Simulation summary

When CuPt₂S₄ (Fd-3m) is calculated with r2SCAN meta-GGA, the shear modulus of elasticity is 39 GPa and the modulus of elasticity in tension is 106 GPa. We ran r²SCAN+rVV10 on Sr₄Mo₃O₁₀ (I4/mmm) and found that its shear modulus of elasticity is 81 GPa and its modulus of elasticity in tension is 210 GPa. We ran r2SCAN meta-GGA on chalcopyrite ZnGeAs₂ and found that its shear modulus of elasticity is 44 GPa and its modulus of elasticity in tension is 109 GPa. When Hf₃ZnN (Cmcm) is calculated with r²SCAN+rVV10, the shear modulus of elasticity is 105 GPa and the modulus of elasticity in tension is 260 GPa. We ran r²SCAN+rVV10 on kyanite (Al₂SiO₅) and found that its shear modulus of elasticity is 136 GPa and its modulus of elasticity in tension is 331 GPa. In the lab, it shows a shear modulus of 96.6 GPa (kyanite, 298 K). In the lab, Al2SiO5 (sillimanite, Pnma) shows a Young's modulus of 235.9 GPa. We ran r2SCAN meta-GGA on CaZrN₂ (R-3m) and found that its shear modulus of elasticity is 133 GPa and its modulus of elasticity in tension is 319 GPa. When Na₄Cu₃FeO₈ (P-1) is calculated with r²SCAN+U, the shear modulus of elasticity is 53 GPa and the modulus of elasticity in tension is 133 GPa. When Ti₂ZnIn (P4/mmm) is calculated with DFT (PBEsol), the shear modulus of elasticity is 56 GPa and the modulus of elasticity in tension is 144 GPa.